Calculated properties

crystal, space group, system, theory, remark, transition level above valence band (+1/0) [eV], transition level below conduction band (+1/0) [eV]
diamond cubic Si, "Fd-3m, no. 227", "defect pair of a substitutional Au impurity and a substitutional Se impurity, total magnetic moment 2 μB for q = +1 and 1 μB for q = 0", DFT (r2SCAN), the spin is unsure; this method missed its lab check, 0.33, 0.45